DFT results

formula, space group, functional, result
Ti6VS12, "C2/m, monoclinic", r2SCAN, largest local spin moment inside an integration sphere 2.07 μ_B
CrV5O12, C2, r2SCAN+U, C46 -7.2 GPa
CaYON, P4/mmm, r2SCAN, shear modulus μ 106 GPa; Young's modulus E 254 GPa; Poisson's ratio (μ) 0.20; theoretical density 4.63 g/cm3; bulk modulus B 143 GPa; elastic anisotropy index Aᵁ 0.01
Sr4PdAg2, "C2/m, monoclinic", r2SCAN, interband ε_2 at 3 eV 3.6; interband ε_2 at 5 eV 2.5
TaCuGa, "I4/mmm, tetragonal", r2SCAN, Cu–Ga nearest-neighbor distance 2.46 Å; Ta–Ga nearest-neighbor distance 2.63 Å
SrGe, "Pnma, orthorhombic", r2SCAN, absorption cross section per unit volume of a small sphere in water from 400 to 700 nm 11 μm²/μm³; absorption cross section per unit volume of a small sphere in water from 700 to 1350 nm 4.6 μm²/μm³
C4H4N4O8, "P-1, triclinic", r2SCAN+rVV10 shifted to the HSE06 gap, refractive index extrapolated to infinite wavelength 1.69; ε_∞ 2.86; index of refraction at 589 nm 1.72; birefringence Δn at long wavelengths 0.123; optical birefringence at 589 nm 0.132; Abbe number V_d 35
DyWB4, "Pbam, orthorhombic", r2SCAN, electron effective mass along c 0.38 m₀; m_e* along a 0.49 m₀; electron effective mass along the b axis 0.77 m₀